First-principles data

| formula | space group | system | method | remark | result |
|---|---|---|---|---|---|
| monoclinic HfO2(001)/amorphous SiO2 stack | - | Hf atom (bonded to 6 O at 1.99 to 2.24 Å; 2.1 Å from the defect's centre; 1.1 Å into the monoclinic HfO2 from the interface) at an O vacancy (charge +2; 0.6 Å into the amorphous SiO2 from the interface) in a stack | HSE06 | one small model of the interface | IAO-derived net atomic charge q(Hf) in the ground state 1.63 e |
| H loss from SiH4* to give SiH3* and H* on the Si-terminated (110) facet of Mo3Si already carrying 6.7 I adatoms per nm² | - | surface cell area 1.35 nm² | r2SCAN+rVV10//rev-vdW-DF2 | the same calculation in rev-vdW-DF2 missed its lab check on clean surfaces' barriers; an adsorbed state may be short-lived; the layer rearranges into a higher form than its reference, and a lower one may exist | activation energy from the adsorbed reactant 0.86 eV |
| GaAs(110), with one OH on each top Ga and one H on each top As | - | band of the O-H stretch of OH bonded to Ga (2 modes per cell) at the reacting site after the step O-H* + MoO2Cl2 → O-MoO2Cl* + HCl, 1.4 nm² cell | r2SCAN+rVV10 | the product may have lower forms | ν̃_harm of the band's lowest-wavenumber component 3768 1/cm; highest harmonic normal-mode frequency within the band 3793 1/cm; harmonic frequency ω seen with the IR field perpendicular to the surface plane 3779 1/cm; harmonic vibrational frequency (E ∥ surface) 3790 1/cm |
| β-Si3N4(0001) with 6.0 NH2/nm² and 6.0 NH/nm² | - | band of the antisymmetric Hf-N stretch of NH2 bonded to Hf (2 modes per cell) at the reacting site after the step N-HfCl(NH2)2* + NH3 → N-Hf(NH2)3* + HCl (earlier: HfCl4 binds at N-H and loses Cl as HCl, then NH3 replaces the grafted group's Cl with NH2, releasing HCl (twice)), cell area 1.5 nm² | r2SCAN+rVV10 | not checked against measurements; the product may have lower forms; less sure, as it couples to atoms that were held | out-of-plane IR intensity per cell 5.8 km/mol |
| monoclinic zirconium oxide | - | Ti(Zr)–V(O), charge +1, spin 1/2, on the O site with 3 Zr at a mean 2.09 Å, about C1 symmetry, nucleus: Zr with 7 O at 2.07 to 2.31 Å, 3.34 Å from the atom with the most spin | HSE06 | - | local spin population from Voronoi analysis 0.003 electrons; N_s↑ − N_s↓ in the atom's PAW sphere 0.001 electrons; atomic d spin population ρ_d (PAW sphere) 0.002 electrons |
| Ni3Sn4 | C2/m, No. 12 | Ni3Sn4-type structure, axes b < c < a, β = 105°, in shear on (100) along [010], other stresses relaxed | r2SCAN | - | normal strain ε_n across the shear plane at γ = 1.4% 0.0 %; normal strain ε_n across the shear plane at γ = 3.5% 0.0 %; normal strain ε_n across the shear plane at γ = 7% 0.1 %; normal strain ε_n across the shear plane at γ = 10.5% 0.1 %; normal strain ε_n across the shear plane at γ = 14% 0.2 %; normal strain ε_n across the shear plane at γ = 17.5% 0.4 % |
| MgZn3Se4 | P-43m, No. 215 | W(Mg), ordered alloy, elemental reference states for all atomic chemical potentials | r2SCAN with HSE06 band edges | not checked against measurements | formation energy (E_F = E_g/2) 5.03 eV; most stable charge state with the Fermi level at midgap 2 e |
| surface reaction hfac(ads) + CH3OH(ads) → Hhfac(ads) + CH3O(ads) on Rh(100) | - | Hhfac: hexafluoroacetylacetone (enol), hfac: hexafluoroacetylacetonate | optB88-vdW//rev-vdW-DF2 | the same calculation in rev-vdW-DF2 missed its lab check; a lower minimum lies just before the saddle; the top lies below the separated reactants or products | energy barrier measured from the isolated adsorbed reactants -0.07 eV |
| product complex of the gas-phase ligand exchange Pt(MeCp)(CH3)3 + SiH(CH3)3 → PtH(MeCp)(CH3)2 + Si(CH3)4 | - | total electron spin 0 | ωB97M-V//ωB97X-D3(BJ) | not checked against measurements | enthalpy relative to the separated reactants at 298 K -76.9 kJ mol⁻¹ |
| hydrogen-passivated germanium (110) surface outside the reaction site | - | reaction Br* + H* → HBr(g) (recombinative desorption) at two top atoms that face each other across a trough (Ge-Br and Ge-H), 1.36 nm² surface cell | rev-vdW-DF2//r2SCAN+rVV10 | not checked against measurements | reaction energy to the separated products 2.33 eV; energy of reaction to the adsorbed products (desorption not included) 2.04 eV; energy required to desorb the gaseous product 0.29 eV |
| bare (101) surface of anatase TiO2 | - | Ta atom (bonded to 5 Cl, and to O of the surface) of intact adsorbed TaCl5, adsorbed at an areal density of 0.86/nm² | r2SCAN+rVV10 | - | smallest bonded Ta–Cl distance 2.30 Å; longest Ta-Cl bond distance 2.48 Å; bond length between adsorbate Ta and surface O 1.99 Å; height z (z = 0 at the top heavy atom of the adsorbate-free surface) 2.0 Å |
| hydroxylated α-Al2O3(0001) with a bridging OH density of 15.3 nm⁻² | - | band of the antisymmetric Al-O stretch of O bonded to three Al (one mode per cell) at the reacting site after the step O-SiMe3* + AlMe3 → O-AlMe2* + SiMe4 (earlier: SiMe3(NMe2) binds at O-H and loses NMe2 as HNMe2), cell area 1.4 nm² | rev-vdW-DF2 | such values missed their lab check in r2SCAN+rVV10; the product may have lower forms | ν̃_harm 758 1/cm |
| Mo(110) (clean surface) | - | C atom (bonded to H, 2 C and Ru, and to Mo of the surface) of intact adsorbed Ru(EtCp)2, adsorbed at an areal density of 0.89/nm² | r2SCAN on r2SCAN+rVV10 geometries | partly dissociated, with a bond stretched by over 18% | ground-state Bader charge of C -0.31 e; final-state Bader charge of C, including the core-hole charge -1.10 e; number of electrons gained by the adsorbate on core-hole formation from Bader analysis, which overestimates the charge transfer 0.88 |
| the reaction TiCl4* + H* → TiCl3* + HCl* on Si-terminated C54-TiSi2(111) precovered with 17.6 H per nm² | - | 1.36 nm² cell | harmonic transition-state theory on r2SCAN+rVV10//rev-vdW-DF2 | the same calculation in rev-vdW-DF2 missed its lab check on clean surfaces' barriers; the surface itself rearranges; the layer has a lower arrangement that the search missed; the barrier may be too high, as the path starts above the reactants' lowest state; the layer rearranges into a higher form than its reference, and a lower one may exist; the search may have missed a lower arrangement of the layer; may include a further rebuilding of the surface; may be too fast, as any rise to the separated fragments isn't counted | lg(k_f/s⁻¹) at 200 °C, site-normalised, unit coverages -8.8; lg(k_f/s⁻¹) at 300 °C, site-normalised, unit coverages -4.9; lg(k_f/s⁻¹) at 400 °C, site-normalised, unit coverages -2.2 |
| Ru at the Σ9 (114)[1-10] symmetric tilt grain boundary in fcc Cu | - | substituting for Cu, 3.69 solute atoms per nm² | LAK + Landauer transport | the same calculation in r2SCAN missed its lab check on pure metals' clean boundaries; a lower structure may exist; may not be converged | segregation-induced change in GB specific resistance 0.271 fΩ m²; resistance-area product 0.394 fΩ m²; electron reflection coefficient R (mean) 30.8 %; Landauer G/A 0.7824 ×10¹⁵ S/m² |
| an O vacancy near the interface of SiO2 on Si(001) (model 3) | - | 0.1 Å into the amorphous SiO2 from interface 1, total charge 0, reaction: Si-Si + NH3 → Si-NH2 + H-Si | r2SCAN+rVV10 + transition-state theory with a kT/h prefactor | one path at one site in one model; the bonds that change differ from those named; not checked against measurements | log10 of the forward rate constant (s⁻¹) from the ZPE-corrected barrier at 125 °C -7.1; log10 of the forward rate constant (s⁻¹) from the ZPE-corrected barrier at 400 °C 1.3; log10(k_reverse [s⁻¹]) at 125 °C, incl. ZPE -13.4; log10(k_reverse [s⁻¹]) at 400 °C, incl. ZPE -2.4 |
| the reaction Mo(N(CH3)2)* + H* → Mo* + HN(CH3)2* on Mo/Si-terminated tetragonal MoSi2(110) | - | - | rev-vdW-DF2 | the saddle is only one stage's, and another may be higher; DFT didn't follow the whole path | length of the breaking Mo-N bond in the transition state 2.65 Å; forming N-H bond distance at the TS 1.03 Å; magnitude of the imaginary vibrational wavenumber at the saddle point, slab kept rigid 121 1/cm; net adsorbate charge at the transition state from Bader analysis -0.01 e; zero-point energy correction to the forward activation energy 0.17 eV |
| reaction Si3H8* → SiH3SiH2* + SiH3* on Ni/Si-terminated NiSi(111) precovered with 1.9 dmap per nm² | - | 1.54 nm² cell, dmap: 1-dimethylamino-2-propoxide | r2SCAN+rVV10//rev-vdW-DF2 | the same calculation in rev-vdW-DF2 missed its lab check on clean surfaces' barriers; the layer has a lower arrangement that the search missed; getting through the layer probably has a higher barrier; only an estimate, as no saddle converged | activation barrier for the back reaction starting from separately adsorbed products 1.91 eV; E_TS − E(gas-phase reactant) -0.15 eV |
| aqueous cleavage of the B-O bond of B(OH)F-OSi(OH)3 (a cluster model of borosilicate glass) by HO2⁻ (keeping its O-O bond) | - | 3 added explicit waters, c(etchant) = 1 mol/L, along the associative path | B3LYP-D4/C-PCM | this method missed its lab check | rise in G at 25 °C evaluated between the same two points as the ωB97M-V barrier 85.0 kJ mol⁻¹ |
| the aqueous cleavage of the In-O bond of In(OH)2(H2O)-OZn(OH)(H2O)2 (a cluster model of an oxide of In, Ga, Zn or Sn, such as IGZO or ITO) by F⁻ | - | 3 further explicit waters, etchant at 1 mol/L, a path on which the metal first binds the new group | ωB97M-V/C-PCM//B3LYP-D4 | this method missed its lab check; includes the metal's uptake of water; the metal may hold too few waters; forms with a further bridge, which can be much lower, were left out | activation free energy from the separated reactants to the first transition state (In–F bond formation) at 25 °C 1.6 kJ mol⁻¹; relative Gibbs energy of intermediate 1 (bond intact, new group other than H2O on the metal center, 25 °C, separated reactants = 0) -37.3 kJ mol⁻¹; ΔG‡ of TS2 (2 H transfers) measured from the separated reactants at 25 °C -0.4 kJ mol⁻¹; relative Gibbs energy ΔG of INT2 (bond uncleaved, incoming non-water group bound to the metal, 25 °C, separated reactants as zero) -7.3 kJ mol⁻¹; ΔG‡ for In-O bond cleavage via TS3 measured from the separated reactants at 25 °C -1.5 kJ mol⁻¹ |
| second transition state in the aqueous cleavage of the W-N bond of WO2(OH)-NHWO2OH (a cluster model of the oxidised surface of a nitride of W) by F⁻ | - | 3 further explicit waters, etchant at 1 mol/L, a path on which the metal first binds the new group; at this point: W-N breaks | B3LYP-D4/C-PCM | - | W–N distance to the leaving group 3.514 Å; magnitude of the imaginary vibrational frequency 80 1/cm |
| amorphous CaMgSi2O6 with one added Mo atom | - | in charge state +3, E_F = (E_VBM + E_CBM)/2, averaged over the most favourable site per cell | PBEsol on r2SCAN geometries | not checked against measurements; a learned potential made the glass | solution energy with respect to elemental bulk Mo 1.87 eV; E_sol (ref. free Mo atom) -5.25 eV |
| unmodified gold (111) | - | ordered monolayer of the carboxylic acid C7H6O2 (R-COOH → RCOO* + ½ H2, R = phenyl), molecules packed at 3.43 per nm², 1 to a cell | BEEF-vdW on rev-vdW-DF2 geometries | not checked against measurements; without the herringbone reconstruction | grafting energy per molecule from the vapour onto the ungrafted surface (favourable when negative) 0.37 eV; φ (uncoated substrate) 5.37 eV |
| HfO2(-111) (monoclinic, hydroxylated, 2.3 terminal OH + 2.3 bridging OH + 2.3 H2O per nm²) | - | surface O atom (bonded to H and Hf, and to Ga of the adsorbate; accepting an H bond from O; 0.3 Å below the adsorbate-free surface's top heavy atom) beside the adsorbed product of the step O-H* + GaMe3 → O-GaMe2* + CH4, adsorbed at an areal density of 0.76/nm² | HSE06 ΔSCF on r2SCAN+rVV10 geometries | its lab check passed, but had no case like this; the product may have lower forms | O 1s core-level binding energy (CLBE, from the surface's pre-adsorption vacuum level, aligned to one measured peak) 536.61 eV; E_B(O 1s) − E_B(substrate O 1s) 1.89 eV |
| clean InAs(110) | - | band of the Hf-Cl stretch of Cl bonded to Hf (the higher in wavenumber of 2 such; one mode per cell) at the reacting site after the step HfCl4 → HfCl3* + Cl*, cell area 1.6 nm² | rev-vdW-DF2 | the product may have lower forms | ν̃_harm 394 1/cm |
| single Li atom on unsupported pristine trigonal-prismatic (1H) monolayer MoS2 at 6% equibiaxial tensile strain | - | - | HSE06+rVV10 on r2SCAN+rVV10 geometries | the same calculation in r2SCAN+rVV10 missed its lab check | binding energy at the most stable site, relative to the free atom (positive = bound) 2.99 eV; E_TS (through-sheet penetration, free atom = 0) -0.32 eV |
| CoSi2 | Fm-3m | cleavage through a sheet of interstitial C in the (111) plane, fluorite-type structure, 2.05 C per nm² or 1 per 4 primitive cells of the plane, neutral cell, cut between atomic planes 1.53 Å apart, with Si outermost on both sides, with C on the relaxed surface after cleaving | r2SCAN | - | q_Bader(C) -1.71 e; d_min(C-Co) 1.786 Å; vertical position of C with respect to the outermost host atom (positive outward) -0.89 Å |
| H interstitial in 4:1:1 (In:Ga:Sn) amorphous In-Ga-Sn oxide | - | - | DD-PBE0 | a learned potential made the glass; not checked against measurements; some of its traps are shallow in r2SCAN, and may ionise in a larger cell | standard deviation across sites of the energy of a hydroxyl next to two trapped electrons relative to the hydride in charge state -1 0.48 eV |
| OH-terminated 4H-SiC(0001) (one OH per surface Si atom) | - | band of the torsion of OH bonded to Si (mixed with the motion of the slab's own bonds; 2 modes per cell) at the reacting site before the step O-H* + MoO2Cl2 → O-MoO2Cl* + HCl, cell area 1.0 nm² | PBEsol | not checked against measurements; an idealized termination; less sure, as it couples to atoms that were held; rough, from few k-points | absolute IR intensity A per cell (E ∥ surface, both directions summed) 130 km/mol |
| rock-salt MgO supercell with 6 of its 16 Mg atoms replaced by Be | - | single-domain crystal at 0 K modeled by one zero-stress SQS, strain held fixed, space group P1, pseudocubic lattice constants a ≤ b ≤ c | PBEsol | not checked against measurements; the rock-salt cell is probably only metastable; the rock-salt cell is far from its ideal form; r2SCAN+rVV10 misses the rise in permittivity seen in real (Be,Mg)O films | large-signal ε_r (E ∥ c, ±1 MV/cm) 16.6; induced polarization P_ind at E = 1 MV/cm (along c, stiffer polarity) 1.35 μC/cm2; W_st at 1 MV/cm (along c, stiffer sense) 0.67 J/cm³; field-induced polarisation along c at 1 MV/cm, softer sense 1.41 μC/cm2; W_st at 1 MV/cm (field along the softer of ±c) 0.71 J/cm³ |
| Sn-doped wurtzite ZnO with Sn on 2.08% of cation sites and charge-compensating vacancies on 2.08% of cation sites | - | fully relaxed, one Zn46SnO48 SQS, uniform switching through the layered hexagonal (P6_3/mmc) structure | r2SCAN+rVV10 | - | mean anion displacement relative to the cations 1.187 Å; effective charge of an anion over its travel -1.99 e |
| gas-phase ion-pair formation e⁻ + AsCl2(OiPr) → AsCl2⁻ + OiPr⁺ (rearranged) + e⁻ | - | - | PBE0-D3(BJ)//ωB97X-D3(BJ) | not checked against measurements; a ground state's spin is unsure | thermochemical threshold at 0 K 7.09 eV |